Computed values

Compound  Space group  experiment  Theory  Remark  Result
Ga₃Pd₄Ge  R3  -  isotropic Eliashberg theory in r2SCAN  -  Tc (isotropic Migdal–Eliashberg) 0.0 K
Al₂CO (aluminum monoxycarbide)  R3̄m  -  r2SCAN  -  ion-clamped dielectric constant (r²SCAN) 5.38
dolomite-type SrSn(BO3)2  R-3  -  HSE06 with spin-orbit coupling, on the junction's k-mesh  -  computed energy gap Eg of the crystal forming the junction (spin-orbit interaction included) 5.77 eV
Na5Cr3F14  P21/c  Na5Cr3F14 (chiolite type): saturation moment per atom 0.135 μB  r2SCAN+U  the magnetic order is undecided  maximum local magnetic moment 2.40 Bohr magnetons; magnetic polarization J 0.00 T; lowest energy among non-FM spin configurations, referenced to FM -1 meV per magnetic atom